DFT results

Formula & Symmetry & Functional & E$_{form}$ [eV atom⁻¹] \\
\hline
Ta$_4$NbV$_3$C$_4$ & Pm & PBEsol & -0.6 \\
MgCdZn2Se4 & Cm & SevenNet-0 (machine-learned potential) & -0.8 \\